Computed values

| crystal | symmetry | theory | remark | magnetization M [μ_B/atom] |
|---|---|---|---|---|
| SnSe | Pnma, #62 | HSE06+D3 | - | 0.0 |
| SmErPt | Pnma | r2SCAN | 4f moments left out | 0.0 |
| NiZr2Te4 | P-3m1 | r²SCAN+rVV10 | the magnetic order is undecided | 0.0 |
| GaCo2Ge2 | P-3m1, #164 | r2SCAN | - | 0.0 |
| Al4CdP4Se | Cm, #8 | r²SCAN+rVV10 | - | 0.0 |
| Hf3CaN4 | Pm-3m, #221 | r2SCAN | - | 0.0 |
| Sc4ZrNi2Bi | I4/mcm | r2SCAN | the magnetic order is undecided | 0.0 |
| Nb7CuLi24O28 | P1, #1 | r2SCAN | - | 0.0 |
| Nb8Sr15BaO24N8 | Cm, #8 | r2SCAN | - | 0.0 |
| Pb15CoS48 | Cm | r²SCAN+rVV10 | - | 0.0 |
| Hf11N12 | P-1, #2 | r2SCAN | - | 0.0 |
| PbHf2C MAX phase | - | r2SCAN | - | 0.0 |
| K2Te3 | Pnma, #62 | r²SCAN+rVV10 | - | 0.0 |
| ordered Hf0.25Ti0.75N | Cmmm, #65 | LDA | - | 0.0 |
| KCs2Sb2Br9 | P-3m1, #164 | r²SCAN+rVV10 | - | 0.0 |
| Nb4As3 | Cmcm, #63 | r2SCAN | - | 0.0 |
| Ir7Lu | Fm-3m, #225 | r2SCAN | - | 0.0 |
| La4Zn2O | I4/mmm | r²SCAN+rVV10 | - | 0.0 |
| NiNb3 | Fm-3m, #225 | r²SCAN+rVV10 | - | 0.0 |
| SrO2 | C2/c, #15 | r2SCAN | - | 0.0 |
| SrGe2O5 | Cmce, #64 | r2SCAN | - | 0.0 |
| Ge3As2Se6 | R-3m, #166 | vdW-DF-cx | - | 0.0 |
| As2TeS6 | C2/m, #12 | r²SCAN+D4 | - | 0.0 |
| ZnCu2SiTe2S2 | Fmm2, #42 | r²SCAN+rVV10 | - | 0.0 |